Computed values

YSc₂AlN₄ in C2 by DFT-PBEsol (remark: doubtful: the gap is so narrow that the bands may be inverted) => direction-averaged hole mass m_h (harmonic mean) 0.319 m_e
CoNi₃Ge₂Si₂ in Pm by MACE-MPA-0 (machine-learned potential) (remark: without LO-TO splitting) => top zone-centre optical mode 355 cm^-1